Within r²SCAN, Sc6OsO12 (R-3) is found to have a binding energy per atom relative to free atoms (SOC included) of 6.74 eV/atom.

PtK₂F₈ (C2/m, #12) was studied in r²SCAN, where its binding energy per atom relative to free atoms (SOC included) equals 3.22 eV/atom.

Al₂Rh₂Fe₂TiHf (P-4m2, #115) was studied in r²SCAN, where its binding energy per atom relative to free atoms (SOC included) equals 5.39 eV/atom.

IrLaNa₂H₈ (P-3m1, #164) was studied in r²SCAN, where its binding energy per atom relative to free atoms (SOC included) equals 3.08 eV/atom.

full-Heusler Fe2TaAl (Fm-3m) was studied in r²SCAN, where its binding energy per atom relative to free atoms (SOC included) equals 5.37 eV/atom.

IrCaKH₆ (F-43m, #216) was studied in r²SCAN, where its binding energy per atom relative to free atoms (SOC included) equals 3.19 eV/atom.

Within r2SCAN+rVV10, TiHf₂S₆ (C2/m, #12) is found to have a binding energy per atom relative to free atoms (SOC included) of 5.68 eV/atom.

PtRb₂P₂ (Cmcm, #63) was studied in r2SCAN+rVV10, where its binding energy per atom relative to free atoms (SOC included) equals 3.49 eV/atom.

Ta₂CrS₆ (C2/m, #12) was studied in r2SCAN+rVV10, where its binding energy per atom relative to free atoms (SOC included) equals 5.23 eV/atom.

TaNa₂RbO₄ (I-42m, #121) was studied in r²SCAN, where its binding energy per atom relative to free atoms (SOC included) equals 5.17 eV/atom.

WNa₄O₅ (P-1, #2) was studied in r²SCAN, where its binding energy per atom relative to free atoms (SOC included) equals 4.78 eV/atom.

TaYLi₄O₆ (C2, #5) was studied in r²SCAN, where its binding energy per atom relative to free atoms (SOC included) equals 5.73 eV/atom.

Li3PtRh3O8 (R-3m) was studied in r²SCAN, where its binding energy per atom relative to free atoms (SOC included) equals 4.49 eV/atom.

Within r²SCAN, TaIrRhO₆ (P4₂nm, #102) is found to have a binding energy per atom relative to free atoms (SOC included) of 5.77 eV/atom.

Na6HfF12 (P-1) was studied in r²SCAN, where its binding energy per atom relative to free atoms (SOC included) equals 4.14 eV/atom.

Al₂Ir₂NiTi₂Mg (P-4m2, #115) was studied in r²SCAN, where its binding energy per atom relative to free atoms (SOC included) equals 5.21 eV/atom.